First-principles data

pristine monoclinic HfO₂(-111), N atom (in C8H24N4Ta; bonded to 2 C and Ta; N-C 1.45 to 1.46 Å, N-Ta 2.02 Å) of the adsorbed product of the step Ta(NMe2)5 → Ta(NMe2)4* + NMe2*, adsorbed at a surface density of 0.76 × 10¹⁴ per cm²
functional: PBEsol ΔSCF on r2SCAN+rVV10 geometries
remark: not checked against measurements; the product may have lower forms
ΔBE(N 1s) referenced to N with 2 C neighbors and one Ta neighbor in gaseous Ta(NMe2)5, 5-atom average: 0.40 eV

wurtzite AlN, Ga_Al–V_N center, charge +3, atom: N with 1 Ga at 1.86 Å and 3 Al at 1.89 to 1.93 Å, 1.9 Å from the defect
functional: PBEsol ΔSCF on r2SCAN geometries
remark: such values missed their lab check
ΔBE(N 1s) vs. defect-free bulk: 1.69 eV

silicon (100) surface (2×1) whose dimers each carry one hydrogen atom and one NH₂ group, with all the groups on the same side of the row, N atom (bonded to 3 Si of the surface) of reacted NF3 (split into N (on Si) and 3 × F (on Si)), adsorbed at a surface density of 0.85 × 10¹⁴ per cm²
functional: PBEsol ΔSCF on r2SCAN+rVV10 geometries
remark: not checked against measurements; other products may be lower
N 1s CLS relative to N coordinated to 3 F in an isolated NF₃ molecule: -12.72 eV

bare Pd(111), N atom (bonded to 2 C and Hf, and to Pd of the surface; one of 2 alike) of intact adsorbed Hf(NMe2)4, coverage 0.95 per nm²
functional: PBEsol ΔSCF on r2SCAN+rVV10 geometries
remark: not checked against measurements
BE(N 1s) + Φ(adsorbate-free surface) − BE(N 1s, N bonded to 2 C and Hf in Hf(NMe2)4 gas): 0.19 eV

amorphous Al2O3 with 7.2 OH per nm², N atom (in C12H31MoN4; bonded to H, 2 C and Mo; donating an H bond to O) of reacted Mo(NtBu)2(NMe2)2 (turned into C12H31MoN4 (with H from the slab, on O)), coverage 0.45 per nm²
functional: PBEsol ΔSCF on r2SCAN+rVV10 geometries
remark: not checked against measurements; one small patch, and a learned potential made the glass; the surface is metastable, as it has a lower form; other products may be lower
core-level N 1s binding-energy shift relative to N bonded to 2 C and Mo in gaseous Mo(NtBu)2(NMe2)2: 1.83 eV

Si3N4 on the polar faces of Al0.25Ga0.75N, N atom (bonded to 3 Si at 1.65 to 1.71 Å; 4.6 Å from the defect's centre; 3.7 Å into the amorphous Si3N4 from the interface at the N face (000-1) of Al0.25Ga0.75N) at an N vacancy (charge -1; 0.8 Å into the Al0.25Ga0.75N from the interface at the N face (000-1) of Al0.25Ga0.75N) in a stack
functional: r2SCAN ΔSCF on HSE06 geometries
remark: atoms' shifts narrowly missed their lab check; one small model of the interface; includes this model's interface dipole
N 1s XPS chemical shift relative to the average binding energy inside defect-free Al₀.₂₅Ga₀.₇₅N: -0.50 eV

bare CoSi2(111), ending in a Si-Co-Si trilayer, N atom (in C8H24N4Ta; bonded to 2 C and Ta, and to Si of the surface) of reacted Ta(NMe2)5 (split into C8H24N4Ta (on Co and Si) and C2H6N (on Si)), coverage 0.91 per nm²
functional: PBEsol ΔSCF on r2SCAN+rVV10 geometries
remark: not checked against measurements; other products may be lower
core-level N 1s binding-energy shift (relative to N bonded to 2 C and Ta in gaseous Ta(NMe2)5, a mean over 5 such atoms, after adding the adsorbate-free surface's work function): 1.08 eV

bare (010) surface of NiSi (space group Pnma, b < a and b < c), N atom (in C3H10NSi; bonded to H and Si, and to Si of the surface) of reacted SiMe3(NHSiMe3) (split into C3H9Si (on Si) and C3H10NSi (on Si)), adsorbed at a surface density of 0.44 × 10¹⁴ per cm²
functional: PBEsol ΔSCF on r2SCAN+rVV10 geometries
remark: not checked against measurements; the thin slab distorts; the surface is metastable, as it has a lower form; other products may be lower
core-level N 1s binding-energy shift (relative to N bonded to H and 2 Si in gaseous SiMe3(NHSiMe3), after adding the adsorbate-free surface's work function): -1.12 eV